Calculated properties

When ordered Sc₀.₅In₀.₅N in R3̄m ((0001) biaxial strain, ε = +1.6%) is calculated with GGA-PBEsol, the a-axis lattice constant is 3.300 Å, the lattice constant c is 15.41 Å, the density ρ is 6.435 g/cc, the ⟨dNN⟩ is 2.279 Å, the shortest bond length from In to its first coordination sphere is 2.337 Å and the longest In bond length in the first coordination shell is 2.337 Å. When Nb₃Ag₂S₆Te in Amm2 (+3% equibiaxial strain in (001), other strain components zero) is calculated with GGA-PBEsol, the density of states within about 0.4 eV of the Fermi energy is 0.386 states/eV per atom, the elastic strain energy is 22.16 meV per atom and the average in-plane stress (σxx + σyy)/2 (tensile > 0) is 5.844 GPa. When AlPt₃ in Pm3̄m (+1.6% equibiaxial strain in (001), other strain components zero) is calculated with GGA-PBEsol, the density of states within about 0.2 eV of the Fermi energy is 0.707 states/eV per atom, the average vF is 3.751 10⁵ m/s, the elastic strain energy is 11.94 meV per atom and the average in-plane stress (σxx + σyy)/2 (tensile > 0) is 8.033 GPa. We ran GGA-PBE on ordered W₀.₇₅Mo₀.₂₅O₃ in R3̄ and found that its a-axis lattice constant is 10.83 Å, its lattice constant c is 6.634 Å, its density ρ is 6.202 g/cc, its ⟨dNN⟩ is 1.913 Å, its shortest bond length from O to its first coordination sphere is 1.911 Å and its longest O bond length in the first coordination shell is 1.920 Å. We ran GW (G0W0 from PBE) on ordered Na₀.₅Li₀.₅H in P4/mmm ((001) biaxial strain, ε = +2%) and found that its calculated bandgap is 5.7 eV. We ran LDA on Co₂Mn in P3̄m1 (+1% [11̄00] uniaxial strain) and found that its volume is 10 Å^3/atom. We ran rev-vdW-DF2 on PtMnGe in P4₂/mmc and found that its enthalpy of formation is -0.1 eV/atom. We ran LDA on L10 FePt in P4/mmm (+0.5% biaxial strain in the (001) plane) (remark: doubtful) and found that its density of states within about 0.2 eV of the Fermi energy is 0.766 states/eV per atom.